Computed values

Formula, Symmetry, System, Method, Minimum distance between the two gold atoms [Å]
Hg2AuPt9P2, "Cm, No. 8", pair in the close arrangement, DFT (r2SCAN), 2.901
AuAl7Sc8, "Fd-3m, No. 227", two solute atoms far from each other, DFT (r2SCAN), 5.857